When PtGe15Te8Se8 (P1, triclinic) is calculated with r2SCANh, the magnetization M is 0.00 μ_B/atom. When Sr2OCl2 (Ibam, orthorhombic) is calculated with r2SCAN+rVV10, the magnetization M is 0.00 μ_B/atom. We ran r2SCAN+rVV10 on ZrCu5 (F-43m) and found that its magnetization M is 0.00 μ_B/atom. When TbOBr (R-3m) is calculated with rev-vdW-DF2 (remark: 4f moments left out), the magnetization M is 0.00 μ_B/atom. When HoFeC2 (Amm2) is calculated with r2SCAN (remark: 4f moments left out), the magnetization M is 0.00 μ_B/atom. We ran r2SCAN+rVV10 on the thorium telluride ThTe (Pm-3m, cubic) and found that its magnetization M is 0.00 μ_B/atom. We ran r2SCAN+U on the strontium tin vanadium oxide Sr3SnV12O32 (Cm, monoclinic) (remark: the magnetic order is undecided) and found that its magnetization M is 0.08 μ_B/atom. When Ca3Al2TiSi3O13F2 (P-1) is calculated with r2SCAN, the magnetization M is 0.00 μ_B/atom. When the cerium tantalum nitride Ce3Ta2N6 (I4/mmm, tetragonal) is calculated with r2SCAN (remark: the magnetic order is undecided), the magnetization M is 0.28 μ_B/atom. When the bismuth ruthenium oxide Bi4Ru6O19 (P1, triclinic) is calculated with r2SCAN, the magnetization M is 0.00 μ_B/atom. We ran r2SCAN on the gadolinium nickel oxide GdNi7O12 (Im-3, cubic) (remark: the magnetic order is undecided) and found that its magnetization M is 0.00 μ_B/atom. When AgAlS2 (P3m1) is calculated with HSEsol, the magnetization M is 0.00 μ_B/atom.